DFT results

La4Ti3O12 (R-3), S substituting for O (4-fold site), 1 in 24 | r2SCAN+D3(BJ)-ATM (remark: doubtful: it includes the strain energy of another functional's geometry) | ΔE_sub: 3.7 eV
LaPt4Zn (Cmmm), Al substituting for Zn, 1 in 6 | PBEsol | ΔE_sub: -1.2 eV
GeC (germanium carbide) (P3m1), Al_Ge defect (site 5 of 5), 1 of 15 replaced | PBEsol | ΔE_sub: 0.3 eV
MgAu6Ge (P4/mmm), Sn_Ge defect, 1 of 4 replaced | PET-OMAD-S (machine-learned potential) | ΔE_sub: -0.4 eV
ZrPdSi (Pnma), Li substituting for Pd, 1 in 8 | r2SCAN+rVV10 (remark: doubtful: it includes the strain energy of another functional's geometry) | ΔE_sub: 1.5 eV
stannite Cu2ZnGeTe4, Ir_Zn defect, 1 of 5 replaced | HSE06 (remark: doubtful: it includes the strain energy of another functional's geometry) | ΔE_sub: 2.7 eV
TaNbMo2 (P4/mmm), W_Ta defect, 1 of 8 replaced | r2SCAN+SOC | ΔE_sub: 0.2 eV
Sn2GeSi3N8 (R3m), Sb_Sn defect (4-fold site), 1 of 4 replaced | HSE06 (remark: doubtful: it includes the strain energy of another functional's geometry) | ΔE_sub: 2.6 eV